Calculated properties

crystal & space group & theory & optical reflectivity R at 450 nm [%] & optical reflectivity R at 550 nm [%] & optical reflectivity R at 633 nm [%] & optical reflectivity R at 650 nm [%] \\
\hline
BaPd3In2 & P6/mmm & r2SCAN meta-GGA & 41 & 57 & 61 & 61 \\
CeRuSn & C2/m & r2SCAN meta-GGA & 45 & 49 & 49 & 48 \\
SrAuZn2Sn & I4mm & r2SCAN meta-GGA & 57 & 63 & 57 & 56 \\
CsCl-type TiRh & - & r2SCAN meta-GGA & 44 & 41 & 38 & 37 \\